First-principles data

Task: estimate the r2SCAN-L result for Be6CdHgS8 in F-43m, No. 216.
Answer: median optical transition energy 6.948 eV

Task: estimate the TM result for Bi2AlS4I in C2/m (+2% biaxial strain in the (001) plane).
Answer: median optical transition energy 3.959 eV

Task: estimate the HSE06+BSE result for bismuth(III) sulfide in P2_1/m, No. 11.
Answer: median optical transition energy 3.370 eV

Q: What does PBEsol give for strontium aluminate in P2_1, No. 4?
A: The median optical transition energy is 10.56 eV.

Task: estimate the revTPSS result for CsPbBr3 in P4/mbm.
Answer: median optical transition energy 5.302 eV

Task: estimate the PBEsol result for Cu2CdSiTe4 in Aem2, No. 39.
Answer: median optical transition energy 2.749 eV and ΔE vs. I-42m order 21.89 meV atom⁻¹

Q: What does TASK give for Cu3NbSe3Te in R3m?
A: The median optical transition energy is 4.694 eV.

Q: What does MVS give for Mg2Hg2Se3S in Pm, No. 6?
A: The median optical transition energy is 6.445 eV.